RaSrI4 (Pmn21)
functional: HSEsol
net moment: 0.00 μB per atom

Cu2FeI4 (I-42m)
functional: r2SCAN+rVV10
largest atomic moment: 3.38 μB
magnetisation: 0.00 T
lead of parallel spins over the best other order: -7 meV per magnetic atom

Cs2MnPdCl6 (P4/mmm), transition: Néel
functional: PBE force theorem, mean field
mean-field Néel temperature by the force theorem: 568 K

cesium metatantalate (CsTaO3) (Pm-3m)
functional: HSE06
calculated band gap: 3.11 eV

ZrFe4P2 (P42/mnm)
functional: PBEsol
density: 7.68 g/cm³
states at Fermi level: 0.99 per eV per atom

Mg6PtO8 (Pmmm)
functional: HSE06
calculated least direct gap: 4.31 eV

Hf4CoNi (I422), ISPIN = 1
functional: r2SCAN
volume: 17.8 Å³ per atom

Cu3Au-type ScIr3
functional: PBE
density: 16.85 g/cm³
energy above competing phases: -41 meV/atom
cohesive energy: 7.13 eV/atom
states at Fermi level: 1.17 per eV per atom